| Crystal | Case | Theory | Remark | Result |
|---|---|---|---|---|
| free pair of neutral tin and mercury atoms | lowest electronic state obtained, classical binary collision, repulsive part of the potential only, tin on mercury at rest, incident energy in the lab frame | scalar-relativistic r2SCAN | not checked against measurements | nuclear stopping cross-section Sn(E) at E = 159 eV 435 eV Å²; nuclear stopping cross-section Sn(E) at E = 478 eV 865 eV Å²; nuclear stopping cross-section Sn(E) at E = 1592 eV 1660 eV Å²; nuclear stopping cross-section Sn(E) at E = 4775 eV 2800 eV Å² |
| an isolated pair of neutral P and Ti atoms | lowest electronic state found, classical scattering by the repulsive part of the potential, P striking Ti at rest, by laboratory energy | scalar-relativistic r2SCAN | not checked against measurements | nuclear stopping cross-section Sn(E) at E = 165 eV 248 eV Å²; nuclear stopping cross-section Sn(E) at E = 494 eV 443 eV Å²; nuclear stopping cross-section Sn(E) at E = 1647 eV 667 eV Å²; nuclear stopping cross-section Sn(E) at E = 4941 eV 885 eV Å² |
| free pair of neutral scandium and bismuth atoms | lowest electronic state obtained, classical binary collision, repulsive part of the potential only, scandium on bismuth at rest, incident energy in the lab frame | scalar-relativistic r2SCAN | not checked against measurements | nuclear stopping cross-section Sn(E) at E = 122 eV 182 eV Å²; nuclear stopping cross-section Sn(E) at E = 365 eV 330 eV Å²; nuclear stopping cross-section Sn(E) at E = 1215 eV 584 eV Å²; nuclear stopping cross-section Sn(E) at E = 3645 eV 917 eV Å² |
| free pair of neutral argon and tellurium atoms | lowest electronic state obtained, classical binary collision, repulsive part of the potential only, argon on tellurium at rest, incident energy in the lab frame | scalar-relativistic r2SCAN | not checked against measurements | nuclear stopping cross-section Sn(E) at E = 131 eV 228 eV Å²; nuclear stopping cross-section Sn(E) at E = 394 eV 405 eV Å²; nuclear stopping cross-section Sn(E) at E = 1313 eV 676 eV Å²; nuclear stopping cross-section Sn(E) at E = 3939 eV 984 eV Å² |
| free pair of neutral sodium and ruthenium atoms | lowest electronic state obtained, classical binary collision, repulsive part of the potential only, sodium on ruthenium at rest, incident energy in the lab frame | scalar-relativistic r2SCAN | not checked against measurements | nuclear stopping cross-section Sn(E) at E = 123 eV 126 eV Å²; nuclear stopping cross-section Sn(E) at E = 368 eV 218 eV Å²; nuclear stopping cross-section Sn(E) at E = 1227 eV 360 eV Å²; nuclear stopping cross-section Sn(E) at E = 3682 eV 510 eV Å² |
| an isolated pair of neutral Au and Tl atoms | lowest electronic state found, classical scattering by the repulsive part of the potential, Au striking Tl at rest, by laboratory energy | scalar-relativistic r2SCAN | not checked against measurements | nuclear stopping cross-section Sn(E) at E = 196 eV 607 eV Å²; nuclear stopping cross-section Sn(E) at E = 589 eV 1210 eV Å²; nuclear stopping cross-section Sn(E) at E = 1964 eV 2370 eV Å²; nuclear stopping cross-section Sn(E) at E = 5891 eV 4110 eV Å² |
| free pair of neutral oxygen and cadmium atoms | lowest electronic state obtained, classical binary collision, repulsive part of the potential only, cadmium on oxygen at rest, incident energy in the lab frame | scalar-relativistic r2SCAN | not checked against measurements | nuclear stopping cross-section Sn(E) at E = 803 eV 500 eV Å²; nuclear stopping cross-section Sn(E) at E = 2408 eV 889 eV Å²; nuclear stopping cross-section Sn(E) at E = 8026 eV 1500 eV Å²; nuclear stopping cross-section Sn(E) at E = 24079 eV 2060 eV Å² |
| free pair of neutral silver and iridium atoms | lowest electronic state obtained, classical binary collision, repulsive part of the potential only, silver on iridium at rest, incident energy in the lab frame | scalar-relativistic r2SCAN | not checked against measurements | nuclear stopping cross-section Sn(E) at E = 156 eV 380 eV Å²; nuclear stopping cross-section Sn(E) at E = 468 eV 751 eV Å²; nuclear stopping cross-section Sn(E) at E = 1561 eV 1470 eV Å²; nuclear stopping cross-section Sn(E) at E = 4684 eV 2510 eV Å² |
| free pair of neutral sodium and lanthanum atoms | lowest electronic state obtained, classical binary collision, repulsive part of the potential only, sodium on lanthanum at rest, incident energy in the lab frame | scalar-relativistic r2SCAN | not checked against measurements | nuclear stopping cross-section Sn(E) at E = 117 eV 111 eV Å²; nuclear stopping cross-section Sn(E) at E = 350 eV 188 eV Å²; nuclear stopping cross-section Sn(E) at E = 1166 eV 318 eV Å²; nuclear stopping cross-section Sn(E) at E = 3497 eV 449 eV Å² |
| free pair of neutral magnesium and germanium atoms | lowest electronic state obtained, classical binary collision, repulsive part of the potential only, germanium on magnesium at rest, incident energy in the lab frame | scalar-relativistic r2SCAN | not checked against measurements | nuclear stopping cross-section Sn(E) at E = 399 eV 451 eV Å²; nuclear stopping cross-section Sn(E) at E = 1196 eV 791 eV Å²; nuclear stopping cross-section Sn(E) at E = 3988 eV 1290 eV Å²; nuclear stopping cross-section Sn(E) at E = 11965 eV 1770 eV Å² |
| free pair of neutral selenium and molybdenum atoms | lowest electronic state obtained, classical binary collision, repulsive part of the potential only, selenium on molybdenum at rest, incident energy in the lab frame | scalar-relativistic r2SCAN | not checked against measurements | nuclear stopping cross-section Sn(E) at E = 182 eV 415 eV Å²; nuclear stopping cross-section Sn(E) at E = 547 eV 780 eV Å²; nuclear stopping cross-section Sn(E) at E = 1823 eV 1380 eV Å²; nuclear stopping cross-section Sn(E) at E = 5469 eV 2210 eV Å² |
| free pair of neutral manganese and indium atoms | lowest electronic state obtained, classical binary collision, repulsive part of the potential only, indium on manganese at rest, incident energy in the lab frame | scalar-relativistic r2SCAN | not checked against measurements | nuclear stopping cross-section Sn(E) at E = 309 eV 603 eV Å²; nuclear stopping cross-section Sn(E) at E = 927 eV 1090 eV Å²; nuclear stopping cross-section Sn(E) at E = 3090 eV 1930 eV Å²; nuclear stopping cross-section Sn(E) at E = 9270 eV 3090 eV Å² |
| free pair of neutral neon and chromium atoms | lowest electronic state obtained, classical binary collision, repulsive part of the potential only, chromium on neon at rest, incident energy in the lab frame | scalar-relativistic r2SCAN | not checked against measurements | nuclear stopping cross-section Sn(E) at E = 358 eV 373 eV Å²; nuclear stopping cross-section Sn(E) at E = 1073 eV 592 eV Å²; nuclear stopping cross-section Sn(E) at E = 3577 eV 944 eV Å²; nuclear stopping cross-section Sn(E) at E = 10730 eV 1250 eV Å² |
| free pair of neutral fluorine and titanium atoms | lowest electronic state obtained, classical binary collision, repulsive part of the potential only, fluorine on titanium at rest, incident energy in the lab frame | scalar-relativistic r2SCAN | not checked against measurements | nuclear stopping cross-section Sn(E) at E = 140 eV 123 eV Å²; nuclear stopping cross-section Sn(E) at E = 419 eV 214 eV Å²; nuclear stopping cross-section Sn(E) at E = 1397 eV 349 eV Å²; nuclear stopping cross-section Sn(E) at E = 4191 eV 434 eV Å² |
| free pair of neutral beryllium and niobium atoms | lowest electronic state obtained, classical binary collision, repulsive part of the potential only, niobium on beryllium at rest, incident energy in the lab frame | scalar-relativistic r2SCAN | not checked against measurements | nuclear stopping cross-section Sn(E) at E = 1131 eV 407 eV Å²; nuclear stopping cross-section Sn(E) at E = 3393 eV 658 eV Å²; nuclear stopping cross-section Sn(E) at E = 11309 eV 965 eV Å²; nuclear stopping cross-section Sn(E) at E = 33927 eV 1160 eV Å² |
| free pair of neutral ruthenium and tin atoms | lowest electronic state obtained, classical binary collision, repulsive part of the potential only, ruthenium on tin at rest, incident energy in the lab frame | scalar-relativistic r2SCAN | not checked against measurements | nuclear stopping cross-section Sn(E) at E = 185 eV 485 eV Å²; nuclear stopping cross-section Sn(E) at E = 555 eV 935 eV Å²; nuclear stopping cross-section Sn(E) at E = 1851 eV 1740 eV Å²; nuclear stopping cross-section Sn(E) at E = 5554 eV 2870 eV Å² |
| free pair of neutral oxygen and copper atoms | lowest electronic state obtained, classical binary collision, repulsive part of the potential only, oxygen on copper at rest, incident energy in the lab frame | scalar-relativistic r2SCAN | not checked against measurements | nuclear stopping cross-section Sn(E) at E = 125 eV 85.6 eV Å²; nuclear stopping cross-section Sn(E) at E = 376 eV 147 eV Å²; nuclear stopping cross-section Sn(E) at E = 1252 eV 243 eV Å²; nuclear stopping cross-section Sn(E) at E = 3755 eV 327 eV Å² |
| an isolated pair of neutral Ti and Ga atoms | lowest electronic state found, classical scattering by the repulsive part of the potential, Ti striking Ga at rest, by laboratory energy | scalar-relativistic r2SCAN | not checked against measurements | nuclear stopping cross-section Sn(E) at E = 169 eV 293 eV Å²; nuclear stopping cross-section Sn(E) at E = 506 eV 521 eV Å²; nuclear stopping cross-section Sn(E) at E = 1687 eV 882 eV Å²; nuclear stopping cross-section Sn(E) at E = 5060 eV 1360 eV Å² |
| free pair of neutral helium and copper atoms | lowest electronic state obtained, classical binary collision, repulsive part of the potential only, helium on copper at rest, incident energy in the lab frame | scalar-relativistic r2SCAN | not checked against measurements | nuclear stopping cross-section Sn(E) at E = 106 eV 13.6 eV Å²; nuclear stopping cross-section Sn(E) at E = 319 eV 19.9 eV Å²; nuclear stopping cross-section Sn(E) at E = 1063 eV 26.6 eV Å²; nuclear stopping cross-section Sn(E) at E = 3189 eV 28.8 eV Å² |
| an isolated pair of neutral Sr and Ba atoms | lowest electronic state found, classical scattering by the repulsive part of the potential, Sr striking Ba at rest, by laboratory energy | scalar-relativistic r2SCAN | not checked against measurements | nuclear stopping cross-section Sn(E) at E = 164 eV 473 eV Å²; nuclear stopping cross-section Sn(E) at E = 491 eV 850 eV Å²; nuclear stopping cross-section Sn(E) at E = 1638 eV 1490 eV Å²; nuclear stopping cross-section Sn(E) at E = 4914 eV 2370 eV Å² |
| free pair of neutral selenium and barium atoms | lowest electronic state obtained, classical binary collision, repulsive part of the potential only, barium on selenium at rest, incident energy in the lab frame | scalar-relativistic r2SCAN | not checked against measurements | nuclear stopping cross-section Sn(E) at E = 274 eV 693 eV Å²; nuclear stopping cross-section Sn(E) at E = 822 eV 1270 eV Å²; nuclear stopping cross-section Sn(E) at E = 2739 eV 2290 eV Å²; nuclear stopping cross-section Sn(E) at E = 8217 eV 3580 eV Å² |
| an isolated pair of neutral La and Pt atoms | lowest electronic state found, classical scattering by the repulsive part of the potential, Pt striking La at rest, by laboratory energy | scalar-relativistic r2SCAN | not checked against measurements | nuclear stopping cross-section Sn(E) at E = 240 eV 638 eV Å²; nuclear stopping cross-section Sn(E) at E = 721 eV 1320 eV Å²; nuclear stopping cross-section Sn(E) at E = 2404 eV 2640 eV Å²; nuclear stopping cross-section Sn(E) at E = 7213 eV 4480 eV Å² |
| an isolated pair of neutral Mg and V atoms | lowest electronic state found, classical scattering by the repulsive part of the potential, V striking Mg at rest, by laboratory energy | scalar-relativistic r2SCAN | not checked against measurements | nuclear stopping cross-section Sn(E) at E = 310 eV 411 eV Å²; nuclear stopping cross-section Sn(E) at E = 929 eV 665 eV Å²; nuclear stopping cross-section Sn(E) at E = 3096 eV 988 eV Å²; nuclear stopping cross-section Sn(E) at E = 9288 eV 1330 eV Å² |
| free pair of neutral neon and lanthanum atoms | lowest electronic state obtained, classical binary collision, repulsive part of the potential only, lanthanum on neon at rest, incident energy in the lab frame | scalar-relativistic r2SCAN | not checked against measurements | nuclear stopping cross-section Sn(E) at E = 788 eV 609 eV Å²; nuclear stopping cross-section Sn(E) at E = 2365 eV 1090 eV Å²; nuclear stopping cross-section Sn(E) at E = 7883 eV 1850 eV Å²; nuclear stopping cross-section Sn(E) at E = 23650 eV 2600 eV Å² |